Ca2MnCuZn2Si2 (space group Pmmn) was studied in r²SCAN, where its bulk modulus equals 66 GPa.